corundum (Al2O3), complex of an Y atom occupying an Al lattice site and a Cl atom occupying an O lattice site, charge +1, atom: Y with 9 O at 2.02 to 3.00 Å and 1 Cl at 2.54 Å, part of the defect by PBEsol ΔSCF on r2SCAN geometries (remark: such values missed their lab check, which had only other elements) => Y 3d binding energy minus that of yttrium substituting for aluminum in charge state 0 0.58 eV
cubic Y2O3, complex of a vacancy on the O sublattice and a Si atom occupying an Y lattice site, charge -3, on the Y site with 6 O at 2.25 to 2.33 Å, atom: Y with 5 O at 2.28 to 2.34 Å and 1 Si at 2.82 Å, 2.4 Å from the defect by PBEsol ΔSCF on r2SCAN geometries (remark: such values missed their lab check, which had only other elements) => yttrium 3d core-electron binding energy minus its value at the same site in the defect-free lattice -1.43 eV, ΔEB(Y 3d) relative to the perfect-crystal Y site average -1.36 eV